First-principles data

- gas-phase reaction SeMe(iBu) → SeMe + iBu: r2SCAN-D4//PBE0-D3(BJ) bond dissociation enthalpy, ΔH_298 238.5 kJ/mol
- Ca-substituted Pbca ZrO2 (antipolar orthorhombic), Ca/(all cations) = 3.12%, compensating O vacancy site fraction = 1.56%, 0 GPa, Zr31CaO63 quasirandom supercell, single configuration: r2SCAN+rVV10 (remark: not checked against measurements) total energy difference with respect to the polar Pca2_1 polymorph -11.9 meV per formula unit
- a free-standing (011) film of 8 cation layers cut from polar orthorhombic (Pca21) HfO2, polar axis c, at -3% biaxial strain, with 1 × (OH⁻ added on the positive face and H⁺ added on the negative face) per 35 Å² cell: one-shot HSE06 on r2SCAN+rVV10 orbitals and geometries (remark: not checked against measurements; it may have no barrier to the lower form; sensitive to the arrangement of H; only metastable; the k-mesh can miss a band edge) E_vac − E_CBM(bulk) at the positive polar face 1.75 eV, depth of the bulk conduction band minimum below the vacuum level of the negative polar face 1.07 eV
- α-Al2O3 (R-3c), vacancy of O next to interstitial H, charge -3: r²SCAN (remark: leaves out electrons in basins with no nucleus) mean Bader charge per atom for 3 O atoms lying 2.7 Å from the defect center -1.70 e, O Bader charge (one atom, 3.0 Å from the defect center) -1.67 e, Al Bader charge (one atom, 3.0 Å from the defect center) 2.50 e, partial charge q from Bader analysis of one Al atom 3.1 Å away from the defect center, the lower in signed value of 2 types there 2.35 e, net Bader charge of one aluminum atom located 3.1 Å from the center of the defect, for the higher-valued of 2 kinds of site there 2.51 e, O Bader charge (one atom, 3.3 Å from the defect center) -1.70 e
- gaseous GaH3(OMe2), name: (dimethyl ether)trihydridogallium: ωB97M-V//ωB97X-D3(BJ) weight of H-centered 1s orbitals in the vertical-ionization hole orbital 65 %, weight of Ga-centered 4p orbitals in the vertical-ionization hole orbital 26 %, weight of O-centered 2p orbitals in the vertical-ionization hole orbital 4 %, root-mean-square radius of the orbital emptied on vertical ionisation 1.7 Å
- cleavage of the Ga–P bond by aqueous OH⁻ in the Ga(OH)2(H2O)-PH2 cluster model of GaP, 6 further explicit waters, etchant at 1 mol/L, an alternative to the lowest path found, hydrolysis: ωB97M-V/SMD//B3LYP-D4 (remark: this method missed its lab check; the metal has fewer neighbors than in many solids, so may react far more easily than its film; the metal may hold too few waters; ωB97M-V's barriers on metals are below measured ones) Gibbs free energy barrier at 25 °C (largest rise from the reactants or any preceding minimum) 101.6 kJ/mol
- the gas-phase reaction P(iBu)3 → PH(iBu)2 + Me2C=CH2: transition-state theory on r2SCAN-D4//PBE0-D3(BJ) (remark: not checked against measurements) log10 of the high-pressure-limit rate constant in s⁻¹ at 200 °C -17.7, log10 of the high-pressure-limit rate constant in s⁻¹ at 300 °C -12.2, log10 of the high-pressure-limit rate constant in s⁻¹ at 400 °C -8.3
- Te(CF3)⁻(g) → Te(g) + CF3⁻(g): ωB97M-V//ωB97X-D3(BJ) (remark: not checked against measurements) ΔE of dissociation at 0 K 2.97 eV